Formula, Case, Theory, Remark, "log10 of the surface reaction rate constant in s⁻¹, starting from the adsorbed state, at 800 °C", "log10 of the surface reaction rate constant in s⁻¹, starting from the adsorbed state, at 1000 °C"
otherwise H-covered Si(001)-(2×1) with SB steps (rebonded), "reaction AsH3(g) → AsH2* + H* (dissociative adsorption) at the two atoms of the upper terrace's last dimer (bare Si and bare Si), 4.73 nm² slab cell", transition-state theory on rev-vdW-DF2//r²SCAN+rVV10, r2SCAN+rVV10 missed its lab check on barriers, 10.9, 11.2